crystal; space group; case; functional; remark; result
bare ruthenium(0001); -; "reaction RuO4 → RuO3* + O* at a full inhibitor layer of CF3COOH (bound by CF3COOH → C2O2F3* + ½ H2; 6.3 per nm²), less one molecule per cell,, 1.57 nm² cell, gas at 10 Pa"; transition-state theory on optB88-vdW//r2SCAN+rVV10; "not checked against measurements; from a constrained structure, not a true saddle; the inhibitors move aside, over an unknown barrier; the rate leaves out the wait in a deeper state, so may be far too fast; the top may be a constrained point on the way into the layer; with estimated vibrations"; "log10 of the net rate per site in s⁻¹ at 150 °C, ignoring competing reactions -8.1; log10 of the net rate per site in s⁻¹ at 250 °C, ignoring competing reactions -6.4; log10 of the net rate per site in s⁻¹ at 350 °C, ignoring competing reactions -5.3"
4H-SiC; P63mc; O on C's site next to interstitial H, 4H polytype, charge 0, spin 1/2, on the quasi-cubic site of C, about C1 symmetry; PBEsol on HSE06 geometries; this charge is never the stable one; "combined contribution of all carbon atoms to the net spin magnetisation 0.23 electrons; combined contribution of all hydrogen atoms to the net spin magnetisation 0.07 electrons; combined contribution of all oxygen atoms to the net spin magnetisation 0.05 electrons; combined contribution of all silicon atoms to the net spin magnetisation 0.65 electrons"
Si(100)-(2×1), with one F on each dimer atom; -; "surface F atom (bonded to Ga of the adsorbate; 1.1 Å below the adsorbate-free surface's top heavy atom) beside reacted GaEt3 (split into C4H10FGa (with F from the slab, with no bond to the surface) and C2H5 (on Si)), coverage 0.85 per nm²"; r2SCAN ΔSCF on r2SCAN+rVV10 geometries; "its lab check passed, but had no case like this; other products may be lower"; F 1s BE (vs. E_vac of the adsorbate-free surface, one-point calibration to experiment) 689.96 eV
bare bixbyite In2O3(111); -; etch step CHF3(g) → CHF2 (on 1 O) + F (on 2 In) (CHF3 breaking its C-F bond), 1.78 nm² cell; transition-state theory on RPBE//r2SCAN+rVV10; not checked against measurements; "log10(r/s⁻¹) for barrier crossing per vacant site from the gas at 1 Torr and 25 °C -26.9; log10(r/s⁻¹) for barrier crossing per vacant site from the gas at 1 Torr and 250 °C -14.1; log10(r/s⁻¹) for barrier crossing per vacant site from the gas at 1 Torr and 600 °C -6.9"
rutile TiO2 with 1 Zr for Ti in 8 formula units; -; (001) film at +2% biaxial strain, space group C2, the ideal rutile cell's axes a ≤ b; DFT (LDA); not checked against measurements; "a 4.681 Å; b-axis length 4.681 Å; unit-cell dimension c 2.928 Å; V_f.u. 32.07 Å3; maximum deviation from 90° of the angles between lattice vectors 0.5 deg"
SiO2(101) surface (α-cristobalite) bearing 4.9 OH/nm² as single silanols; -; "reaction O-Hf(MeCp)2(OMe)* + H2O → O-Hf(MeCp)(OH)(OMe)* + MeCpH (co-reactant's ligand exchange; following O-H* + Hf(MeCp)2Me(OMe) → O-Hf(MeCp)2(OMe)* + CH4; the grafted Hf is bonded to one O of the surface), 1.63 nm² cell"; HSE06-D3(BJ)//r2SCAN+rVV10; not checked against measurements; "reactant adsorption energy (negative if bound) -0.75 eV; ΔE_rxn from the separated reactants to the separated products 0.36 eV; E(separated products, best site found) − E(separated reactants) -0.08 eV; reaction energy ΔE, separated reactants → adsorbed products (before desorption) -0.36 eV; energy needed to release the adsorbed product into the gas phase 0.72 eV"
bare Pt(111) slab; -; one impact of a neutral 6.8 eV Xe atom, incident at 30° from the normal, on a line that passes 0.97 Å from Pt at the top and 1.60 Å from Pt at the top, slab at 0 K, depths below the host's highest atom, negative above it; r2SCAN molecular dynamics; one trajectory, not a mean; "instantaneous separation r between the projectile and its nearest neighbour at 129.1 fs 2.89 Å; instantaneous separation r between the projectile and its nearest neighbour at 165.1 fs 3.10 Å; instantaneous separation r between the projectile and its nearest neighbour at 195.1 fs 3.39 Å; instantaneous separation r between the projectile and its nearest neighbour at 225.1 fs 3.73 Å; instantaneous separation r between the projectile and its nearest neighbour at 285.1 fs 4.39 Å; instantaneous separation r between the projectile and its nearest neighbour at 315.1 fs 4.63 Å"
Si_Hf at the 180° domain wall on (100) in polar orthorhombic Hf0.5Zr0.5O2 (space group Pca2_1); -; with the tetragonal pattern reversed and the polar layers in register, cations ordered in planes that alternate along c, charge 0, defect at (0, 0, 0) of the non-polar parent's cell, one defect per 51 Å² of wall, wall moving with oxygen crossing the cation plane; PBEsol on r2SCAN+rVV10 geometries; not checked against measurements; total barrier to moving the same area of domain wall with no defect present 0.116 eV